Simulation summary

At the PBEsol on HSE06 geometries level, a pair made of Ga-site Ge and the N self-interstitial in α-GaN (charge +1, spin 1/2, about C1 symmetry, nucleus: N with 4 Ga at 1.93 to 1.96 Å, 2.83 Å from the atom with the most spin) shows an isotropic ¹⁴N hyperfine coupling a of 9.71 MHz, an axial ¹⁴N hyperfine coupling b (A∥ = a + 2b) of 2.37 MHz, a quadrupole coupling eQVzz/h of ¹⁴N of -0.42 MHz and a net spin on the atom (in its Voronoi cell) of 0.047 electrons.